{"formula": "LaCsSe2", "sg": "R-3m", "xc": "r2SCAN", "elastic Debye temperature [K]": 196.3}
{"formula": "PuTe (plutonium monotelluride)", "sg": "Pm-3m", "xc": "LDA", "elastic Debye temperature [K]": 206.4}
{"formula": "MoTeSe", "sg": "Pmn2_1", "xc": "r2SCAN", "elastic Debye temperature [K]": 377.2}
{"formula": "Rb2CaCl2Br2", "sg": "I4/mmm", "xc": "PBEsol", "elastic Debye temperature [K]": 173.7}
{"formula": "Nb8Ni3Pt", "sg": "C2/m", "xc": "PBEsol", "elastic Debye temperature [K]": 356.3}
{"formula": "Ca2CrAs3", "sg": "P-1", "xc": "PBEsol", "elastic Debye temperature [K]": 277.0}
{"formula": "Au6PbBi", "sg": "Pmm2", "xc": "PBEsol", "elastic Debye temperature [K]": 135.2}
{"formula": "Ga2Al4Sb3As3", "sg": "P3m1", "xc": "GAM", "elastic Debye temperature [K]": 308.2}
{"formula": "ordered Ga1.5Al0.5NP", "sg": "Pm", "xc": "PET-OMat-S (machine-learned potential)", "elastic Debye temperature [K]": 511.8}
{"formula": "H8Mn3P2O12", "sg": "P2_1/c", "xc": "PBEsol", "remark": "not the ground state", "elastic Debye temperature [K]": 497.6}
{"formula": "LaZnSi", "sg": "P-6m2", "xc": "LDA", "elastic Debye temperature [K]": 386.0}
{"formula": "Cs2NaP", "sg": "P6_3/mmc", "xc": "r2SCAN", "elastic Debye temperature [K]": 136.1}
{"formula": "Rb2O", "sg": "Pnma", "xc": "r2SCAN", "elastic Debye temperature [K]": 180.8}
{"formula": "CaAuAs", "sg": "I4_1md", "xc": "PET-OMAD-S (machine-learned potential)", "elastic Debye temperature [K]": 201.6}
{"formula": "RbAlAsH", "sg": "P6_3mc", "xc": "PBEsol", "elastic Debye temperature [K]": 302.9}
{"formula": "CdSnGePAs", "sg": "P1", "xc": "PBEsol", "elastic Debye temperature [K]": 244.0}